Computed values

bond-breaking step MoCl₄* → MoCl₃* + Cl* on boron-precovered molybdenum (110), 23.2 B nm⁻², 1.12 nm² of surface per periodic cell
functional: rev-vdW-DF2
remark: this method missed its lab check on clean surfaces' barriers; an adsorbed state may be short-lived; the barrier may be too low, as DFT didn't follow the whole path
transition-state energy relative to the adsorbed reactant: 0.82 eV

the reaction NCCN* → CCN* + N* on Ru(10-15)
functional: rev-vdW-DF2
remark: this method missed its lab check
transition-state energy relative to the adsorbed reactant: 0.94 eV